Simulation summary

At the a second structure type level, TlAuZr (F-43m, no. 216) (type: ZrBeSi) shows a change of volume to the ZrBeSi-type form of -7.9 % and a computed change of the functional's gap to the ZrBeSi-type form of -0.60 eV.